PBEsol predicts that Sn<sub>3</sub>In<sub>3</sub>Sr<sub>2</sub>BaH<sub>3</sub> in R3, No. 146 has a ΔH<sub>f</sub> of -0.45 eV atom⁻¹.
HSE06 gives Mo<sub>i</sub><sup>×</sup> in AlMoSr<sub>4</sub>O<sub>8</sub> in Cmmm, No. 65 (supercell of 28 atoms) (remark: doubtful: differences from other cells or methods may come from unequal k-meshes, smearings or other settings) a maximum site-projected spin moment of 2.219 Bohr magnetons.
r2SCAN gives GaCdZn<sub>2</sub>Rh<sub>8</sub>Sc<sub>4</sub> in I4/mmm, No. 139 an atomic volume of 15.2 Å^3/atom.
PBEsol+D3 gives V<sub>Zn</sub><sup>×</sup> in LiNbO3-type PbZnO<sub>3</sub> (40-atom host supercell, chemical potentials taken from the elemental phases) (remark: doubtful: it includes the strain energy of another functional's geometry) an energy of formation of 6.15 eV.
vdW-DF gives GaAlZnSe<sub>4</sub> in Imma, No. 74 (remark: doubtful: the gap is so narrow that the bands may be inverted) a directional harmonic mean hole mass ⟨1/m<sub>h</sub>*⟩⁻¹ of 0.686 m_e.
r2SCAN predicts that Cu<sub>Co</sub> (site 3 of 3) in NiPd<sub>2</sub>Pt<sub>2</sub>Co<sub>3</sub> in P-4m2, No. 115 (1/12 substitution) has an energy of substitution of -0.09 eV.
PBEsol gives ordered Cs<sub>0.5</sub>Li<sub>0.5</sub>AgBr<sub>2</sub> in I222, No. 23 a ΔH<sub>f</sub> of -1.09 eV atom⁻¹.
HSE06+D3(BJ) gives a nanosheet of RhAg<sub>2</sub>Cl<sub>6</sub> in R-3, No. 148 (1-layer) a mean density of states in a window of roughly ±0.2 eV centred on E<sub>F</sub> of 1.125 states/eV per atom.
HSE06 gives PbZrF6 in Cmme a lattice parameter a of 7.576 Å, a unit-cell edge length b of 11.16 Å, a c-axis length of 5.420 Å, a theoretical density of 5.978 g/cc, a mean nearest-neighbour (NN) spacing of 2.133 Å and a shortest interatomic distance d<sub>min</sub> of 2.031 Å. Experiment gives it a density of 5.9 g/cm³.
r2SCAN gives a neutral Sb vacancy (site 2 of 2) in Sr8Sb5Te in I-4 (28-atom cell) a mean outward displacement of first-shell atoms from the defect site of 0.142 Å and a largest host-atom relaxation distance of 0.228 Å.
vdW-DF2 predicts that Hg<sub>Ga</sub> (11-fold site) in Ga<sub>3</sub>Co<sub>2</sub> in P-3m1, No. 164 (11.1% Hg substitution) has a mean density of states in a window of roughly ±0.4 eV centred on E<sub>F</sub> of 0.871 states/eV per atom, a spin polarisation near the Fermi level of -23.21 %, a M<sub>tot</sub> per cell of 2.214 Bohr magnetons and a maximum site-projected spin moment of 0.972 Bohr magnetons.
HSE06 predicts that the (010) surface plane of Bi<sub>2</sub>S<sub>2</sub>Se in Immm, No. 71 (d<sub>slab</sub> = 5.5 Å) has an electron affinity χ of 3.83 eV.